DFT results

We ran GGA-PBE on Cs2MoZnF6 (Fm-3m) and found that its DOS within ~0.2 eV of E_F is 0.766 states/eV per atom, its spin polarisation near the Fermi level is 100 %, its single-crystal elastic constant C11 is 19.43 GPa, its single-crystal elastic constant C12 is 9.09 GPa and its single-crystal elastic constant C44 is 0.13 GPa.
We ran rSCAN on WC-type NNb and found that its DOS within ~0.2 eV of E_F is 0.088 states/eV per atom.
When rhombohedral CdGe2Li2Sn (R3m, No. 160) is calculated with MACE-MPA-0 (machine-learned potential), the heat of formation is -0.19 eV per atom.
We ran MACE-MPA-0 (machine-learned potential) on monoclinic HgMnTe2 (Cm, No. 8) and found that its bulk modulus K is 43 GPa.